Simulation summary

Q: What does HSE06 hybrid DFT give for the complex formed by a silicon dopant on an aluminum site and a titanium dopant on an aluminum site in 2H-AlN (charge 0, spin 1, about C1 symmetry, nucleus: Al with 4 N at 1.83 to 1.97 Å, 3.14 Å from the atom with the most spin)?
A: The ²⁷Al quadrupolar coupling constant is 6.29 MHz, the electric field gradient asymmetry parameter is 0.77, the spin density integrated over the atom's Voronoi cell is 0.006 electrons, the Ns↑ − Ns↓ in the atom's PAW sphere is 0.002 electrons and the local p-channel spin population (PAW-sphere projection) is 0.002 electrons.

Task: estimate the r2SCAN on HSE06 geometries result for the complex formed by a nitrogen dopant on an oxygen site and a nitrogen dopant on an oxygen site in theta-Al2O3 (charge -1, spin 1/2, on the O site with 3 Al at a mean 1.79 Å and the O site with 3 Al at a mean 1.79 Å, about C2h symmetry, nucleus: Al with 1 N at 1.85 Å and 5 O at 1.90 to 2.05 Å, 1.85 Å from the atom with the most spin, mean of 2 alike) (remark: this charge is never the stable one).
Answer: ²⁷Al quadrupolar coupling constant -11.1 MHz and spin density integrated over the atom's Voronoi cell 0.001 electrons

Task: estimate the r2SCAN on HSE06 geometries result for the complex formed by an aluminum dopant on a germanium site and a gallium dopant on a germanium site in tetragonal GeO2 (charge 0, spin 1, about Cs symmetry, nucleus: Al with 6 O at 1.84 to 2.00 Å, part of the defect, 2.0 Å from the atom with the most spin).
Answer: ²⁷Al quadrupolar coupling constant -4.16 MHz and spin density integrated over the atom's Voronoi cell -0.008 electrons

Q: What does DD-PBE0 on HSE06 geometries give for the complex formed by a substitutional aluminum atom and a single vacancy in diamond (C) (charge 0, spin 1/2, about Cs symmetry, nucleus: Al with 6 C at 1.98 to 2.06 Å, part of the defect, 2.06 Å from the atom with the most spin)?
A: The ²⁷Al quadrupolar coupling constant is 2.82 MHz and the spin density integrated over the atom's Voronoi cell is 0.022 electrons.

Task: estimate the DD-PBE0 on HSE06 geometries result for the complex formed by an aluminum dopant on a tin site and a zinc dopant on a tin site in rutile SnO2 (#136) (charge -2, spin 1/2, about Cs symmetry, nucleus: Al with 6 O at 1.88 to 2.01 Å, part of the defect, 2.01 Å from the atom with the most spin).
Answer: ²⁷Al quadrupolar coupling constant -2.31 MHz and spin density integrated over the atom's Voronoi cell -0.007 electrons

Task: estimate the HSE06 hybrid DFT result for Al on Mg's site next to a vacancy of Mg in MgO (Fm-3m) (charge 0, spin 1/2, about Cs symmetry, nucleus: Al with 6 O at 1.91 to 2.06 Å, part of the defect, 3.58 Å from the atom with the most spin) (remark: HSE06, which gave the structure, may spread the hole too far; its structure isn't quite that of the measured centre).
Answer: ²⁷Al quadrupolar coupling constant -2.10 MHz, electric field gradient asymmetry parameter 0.36 and spin density integrated over the atom's Voronoi cell 0.000 electrons

Task: estimate the DD-PBE0 on HSE06 geometries result for the complex formed by an aluminum dopant on a silicon site and an interstitial sodium atom in quartz (SiO2) (#154) (charge +1, spin 1/2, about C1 symmetry, nucleus: Al with 4 O at 1.68 to 1.81 Å, part of the defect, 1.81 Å from the atom with the most spin) (remark: HSE06, which gave the structure, may spread the hole too far).
Answer: ²⁷Al quadrupolar coupling constant 14.0 MHz and spin density integrated over the atom's Voronoi cell -0.013 electrons

Q: What does PBEsol on HSE06 geometries give for the complex formed by an aluminum dopant on a silicon site and a germanium dopant on a silicon site in 4H-SiC (#186) (4H polytype, charge 0, spin 1/2, on the hexagonal site of Si and the hexagonal site of Si, about C1 symmetry, nucleus: Al with 4 C at 1.96 to 2.01 Å, part of the defect, 2.01 Å from the atom with the most spin) (remark: probably depends on the cell's size)?
A: The ²⁷Al quadrupolar coupling constant is 4.82 MHz and the spin density integrated over the atom's Voronoi cell is 0.017 electrons.